When Co6PdPt in Pmma is calculated with r²SCAN, the largest atomic moment is 2.05 μB, the magnetisation is 1.46 T, the size of the spin polarisation at Fermi level is 41 % and the lead of parallel spins over the best other order is 96 meV per magnetic atom.